Sn2Cd2CaSr in #156 by DFT (PBEsol) → incompressibility 46 GPa
Sc2RuAl in Fm-3m by DFT (PBEsol) → incompressibility 120 GPa
AlZnCuY in #160 by DFT (PBEsol) → incompressibility 79 GPa
InK4Br5 in #87 by PET-MAD-S 1.6+D3(BJ) (machine-learned potential) → incompressibility 17 GPa
Hg4CsP2As in #123 by SG4 → incompressibility 26 GPa
CdZn3Se2Te2 in R3m by Stillinger-Weber (force field) → incompressibility 66 GPa
RhNaS2 in #166 by DFT (PBEsol) → incompressibility 72 GPa
CdAgY4 in #123 by DFT (PBEsol) → incompressibility 54 GPa
Al2LuN3 in #44 by HSEsol → incompressibility 180 GPa
MoTa in #65 by DFT (PBEsol) → incompressibility 245 GPa
MoZn4 in Im-3m by DFT (PBEsol) → incompressibility 66 GPa
I4BrCl in #5 by PET-OMat-S+D3(BJ) (machine-learned potential) (remark: doubtful: it relaxed to a cell whose proportions differ from the given one's by over 8%) → incompressibility 9 GPa
AlAu2Ti in #225 by PET-OMAD-S (machine-learned potential) → incompressibility 143 GPa
ZrScY in #107 by DFT (PBEsol) → incompressibility 58 GPa
AlGaInN3 in #156 by PET-MAD-S 1.6+D3(BJ) (machine-learned potential) → incompressibility 180 GPa
Ga2Pd2LaBa in #164 by DFT (PBEsol) → incompressibility 61 GPa